DFT results

Sc₃AlO₆ [R3, no. 146] / r2SCAN meta-GGA / net magnetic moment 0.00 μB/atom